GaVO4 [C2/m] by GW (G₀W₀@HSE06) -> calculated band gap 4.41 eV
Al$_{3}$Ga$_{2}$Ta [P$\bar{4}$m2, No. 115] by r2SCAN+SOC -> volume 16.7 Å³ per atom
Pd$_{2}$Co$_{2}$Sr$_{3}$BaN$_{2}$ [Fmmm, No. 69], +1% biaxial strain in the (010) plane by PET-MAD-S 1.6 (machine-learned potential) -> volume 21.1 Å³ per atom
InGeTe$_{2}$ [R$\bar{3}$m, No. 166], +3% biaxial strain in the (0001) plane, other dimensions held by DFT (PBEsol) (remark: without LO-TO splitting) -> highest zone-center phonon frequency 134 cm⁻¹